wurtzite GaN (P6_3mc), gallium-site beryllium paired with a beryllium interstitial, q = +1, point group Cs by HSE06 at r²SCAN's lattice => defect bond length d_Be-N (shortest) 1.593 angstrom, 2nd-shortest Be-N bond distance at the defect site 1.681 angstrom